Simulation summary

formula  space group  case  method  remark  formation energy per atom [eV per atom]
Pt8Ni  I4/mmm  -  r2SCAN+rVV10  -  0.0
intermetallic ZrFePd4  F-43m  -  r2SCAN-L  doubtful: it includes the strain energy of another functional's geometry  -0.2
Zn2PBr  I-42d  -  SevenNet-0 (machine-learned potential)  -  -0.5
intermetallic MgZr5Zn4  P4/mmm  -  GAM  doubtful: it includes the strain energy of another functional's geometry  -0.2
Mg3Sc2SiO8  Cm  -  MACE-MPA-0+D3(BJ) (machine-learned potential)  -  -3.2
palladium tin selenide PdSnSe4  P2/m  atomically thin sheet, 1L  r2SCAN+rVV10  doubtful: it includes the strain energy of another functional's geometry  -0.3
Ba2La4Sb3O2  I4/mmm  -  MACE-MPA-0 (machine-learned potential)  -  -1.8
RuTlF6  R-3m  -  hybrid DFT (HSE06)  -  -2.0
beryllium copper iodide BeCu2I4  I-42m  -  SG4  doubtful: it includes the strain energy of another functional's geometry  -0.4
intermetallic MoCuRu3Ni3  Pmm2  -  PET-OMat-S (machine-learned potential)  -  0.1
IrSbP  P21/c  -  PET-OMat-S+D3(BJ) (machine-learned potential)  -  -0.6
intermetallic ZrNbIr10  C2/m  -  hybrid DFT (HSE06)  -  -0.5
lanthanum zinc nickel germanide LaZnNiGe2  I-4m2  -  DFT (LDA)  doubtful: it includes the strain energy of another functional's geometry  -0.6
zinc cadmium sulfide Zn3Cd5S8  Pm  -  SCAN+rVV10  doubtful: it includes the strain energy of another functional's geometry  -0.8
Mg2Hg2Te3Se  Pm  -  DFT (LDA)  doubtful: it includes the strain energy of another functional's geometry  -0.5
TiHf2TaSe8  P2/m  -  rVV10  -  -1.1
BaMgAu2  R-3m  -  DFT-PBEsol  -  -0.6
PdNiSn  P21/m  -  DFT-PBEsol  -  -0.4
SrHN  I4mm  -  rev-vdW-DF2  doubtful: it includes the strain energy of another functional's geometry  -0.8
nickel silicide Ni3Si4  C2/m  -  hybrid DFT (HSE06)  doubtful: it includes the strain energy of another functional's geometry  -0.4
zirconium titanium selenide Zr3TiSe8  R-3m  -  rev-vdW-DF2  -  -1.3
Ga2TeSe  P2/m  -  DFT (LDA)  -  -0.4
intermetallic Pd6CuZn2  Fmmm  -  SOGGA  doubtful: it includes the strain energy of another functional's geometry  -0.3
FrCrSe2  R3m  -  revTPSS  doubtful: it includes the strain energy of another functional's geometry  -0.8
cesium silver chloride CsAgCl2  P4/nmm  -  PET-OMAD-S (machine-learned potential)  -  -1.3
intermetallic Nb2TaMo6  C2/m  -  DFT (r2SCAN)  -  -0.1
titanium indium nitride Ti6In2N  P4/mmm  -  hybrid DFT (HSE06)  -  -0.6
iron nickel germanide FeNiGe  P6_3/mmc  -  DFT (r2SCAN)  not the ground state  -0.1
Cs2AgCuBrCl5  Fmm2  -  DFT-PBEsol  -  -1.2
AgSbS  Pnma  -  hybrid DFT (HSE06)  -  -0.2
Ca2Pb2TeS3  I4/mmm  -  hybrid DFT (HSE06)  -  -1.3
intermetallic CrPd5Au6  Immm  -  DFT-PBEsol  not the ground state  -0.1